DFT results

According to r2SCAN meta-GGA, CuCdAlS3 (Cm) has a high-frequency dielectric constant ε∞ (r2SCAN) of 6.07.
According to r2SCAN meta-GGA, spinel CdSc2Se4 has a high-frequency dielectric constant ε∞ (r2SCAN) of 7.58.
At the r2SCAN meta-GGA level, trigonal Mg2HgF6 (P-31m) shows a high-frequency dielectric constant ε∞ (r2SCAN) of 2.33.
At the r2SCAN meta-GGA level, Ga2TiO5 (Cmcm) shows a high-frequency dielectric constant ε∞ (r2SCAN) of 4.39.
According to r2SCAN meta-GGA, α-gallium oxide has a high-frequency dielectric constant ε∞ (r2SCAN) of 4.01. Measurements on Ga2O3 (R-3c) find an electronic permittivity of 3.69 (α, corundum).
At the r2SCAN meta-GGA level, cubic sodium selenoantimonate shows a high-frequency dielectric constant ε∞ (r2SCAN) of 5.45.
According to r2SCAN meta-GGA, ZnSnSb2 (I-42d) has a high-frequency dielectric constant ε∞ (r2SCAN) of 18.05.
At the r2SCAN meta-GGA level, tetragonal MgHgS2 (P-4m2) shows a high-frequency dielectric constant ε∞ (r2SCAN) of 5.62.
According to r2SCAN meta-GGA, rhombohedral CaZr(BO3)2 (calcium zirconium borate) (R-3) has a high-frequency dielectric constant ε∞ (r2SCAN) of 3.29.
According to r2SCAN meta-GGA, monoclinic Y2HgO4 (C2/m) has a high-frequency dielectric constant ε∞ (r2SCAN) of 4.39.
At the r2SCAN meta-GGA level, CaFe2O4-type calcium gallate shows a high-frequency dielectric constant ε∞ (r2SCAN) of 3.97.
According to r2SCAN meta-GGA, α-calcium fluoride has a high-frequency dielectric constant ε∞ (r2SCAN) of 2.19. Experiment gives it an electronic permittivity of 2.06 (fluorite, at optical frequencies).